Calculated properties

BEEF-vdW gives RhMgRbCl6 (space group P312) a formation energy of -1.5 eV/atom.
PET-OMat-S (machine-learned potential) predicts that Co3Ni2 (space group C2/m) has a formation energy of 0.0 eV/atom.
r²SCAN+SOC gives BiNbZr (space group I4/mmm) a formation energy of -0.2 eV/atom.
r2SCAN predicts that Nb2HfCN2 (space group Immm) has a formation energy of -1.2 eV/atom.